First-principles data

## (0001) face of ruthenium with 25% of its hcp hollows filled by oxygen in a 2×2 superstructure, surface Ru atom (bonded to 9 Ru, and to C of the adsorbate; 1.1 Å below the adsorbate-free surface's top heavy atom) beside intact adsorbed CpH, θ = 0.99 nm⁻²
PBEsol ΔSCF on r2SCAN+rVV10 geometries results
remark: its lab check passed, but had no case like this; a bond of the surface opens
core-level Ru 3d5/2 binding energy (from the Fermi level, calibrated to one measured line): 279.65 eV
core-level Ru 3d5/2 binding-energy shift (relative to the substrate's own line): -0.34 eV